DFT results

SnCSi2O8 (space group C2), biaxial ε∥ = -2.25%, (001) plane
functional: DFT-PBE
total energy per atom referenced to zero strain: 3.120 meV atom⁻¹
average in-plane stress (σxx + σyy)/2 (tensile > 0): -1.402 GPa

MnVN2 (space group R-3m), -3% uniaxial strain parallel to [11-20]
functional: DFT-PBE
DOS near EF (about ±0.2 eV): 0.702 states/eV per atom
⟨vF⟩: 3.550 10⁵ m/s
spin polarization near the Fermi level: 8.74 %
maximum site-projected spin moment: 2.573 μB
total energy per atom referenced to zero strain: 9.648 meV atom⁻¹
axial stress under uniaxial loading (tensile positive): -11.58 GPa